First-principles data

Formula; Space group; Case; Theory; Remark; Ionization energy [eV]
Ca4PBr5(010) surface; #12; 4.2 Å thick layer; MGGAC; -; 5.04
Ag2S(100) surface; #19; 8.8 Å thick layer; DFT-PBEsol; -; 5.50
La2Cu2GeSn(11-20) surface; #187; 4.4 Å thick layer; DFT (LDA); -; 3.87
GaInSeTe; #156; two-dimensional (2D) nanosheet, number of layers: 2; TASK; doubtful; 5.49
HgAg2SiS3Se(010) surface; #8; 7.9 Å thick layer; SCAN+rVV10; -; 6.28
BiSbTe2Se; -; neutral Se-on-Te antisite (site 1 of 4) in a sheet, 20-atom cell; DFT-PBEsol; doubtful; 5.47
Ga4Se3S; Pmc21; sheet, 2 layers; r2SCAN+D3(BJ); doubtful; 5.90
RuTlTeO6; P312; (11-20) surface, 5.3 Å film; HISS; doubtful; 7.73
ZnBeS2(010) surface; #31; 7.2 Å thick layer; WC; -; 6.00
SrIn2SnO6; R-3; (11-20) surface, 11.1 Å film; DFT-PBEsol; -; 6.58
CrAlSe3; Cmc21; sheet, 1 layer; vdW-DF-cx; -; 5.84
rock-salt SrS; Fm-3m; (001) surface, 14.9 Å film; hybrid DFT (HSE06); -; 5.14
TlAuS2(100) surface; #127; 14.8 Å thick layer; vdW-DF-cx; -; 5.23
NaLiZnSe2; C2/m; (110) surface, 15.2 Å film; hybrid DFT (HSE06); -; 5.73
Pb3SSe2(010) surface; #11; 8.5 Å thick layer; DFT (r2SCAN); -; 4.78
Cd2MgS3(10-10) surface; #164; 6.5 Å thick layer; DFT-PBEsol; -; 4.89
Al2PAs(100) surface; #29; 3.4 Å thick layer; sX-LDA; -; 6.19
VGaO4(001) surface; #12; 6.2 Å thick layer; optB88-vdW; -; 7.16
Ag2K2GeSe4(010) surface; #70; 13.7 Å thick layer; SG4; -; 4.94
Ga5N2P3(100) surface; #44; 3.6 Å thick layer; hybrid DFT (HSE06); -; 6.29
ZrBrCl; -; Se atom occupying a Cl lattice site in a sheet, 8.33% Se doping; HISS; doubtful: the step to a band edge, which was taken from another method's bands, may not hold here; 4.99
Pb5S4Se(100) surface; #87; 9.4 Å thick layer; HSE12; -; 5.07
Na3Ca2BiO6; Fddd; (001) surface, 5.0 Å film; OFR2; -; 3.69
TaGaOCl4; C2; sheet, 3 layers; TM; -; 6.91